Simulation summary

DD-PBE0 on HSE06 geometries predicts that Si on As's site next to Zn on Ga's site in zinc-blende GaAs (F-43m) (charge -1, spin 1/2, about C3v symmetry, nucleus: As with 1 Zn at 2.43 Å and 3 Ga at 2.43 to 2.44 Å, 4.02 Å from the atom with the most spin, mean of 3 alike) (remark: the isotropic part lacks core polarization) has an isotropic part of the ⁷⁵As hyperfine interaction of 19.1 MHz and a ⁷⁵As anisotropic hyperfine constant b (A∥ = a + 2b) of 13.2 MHz.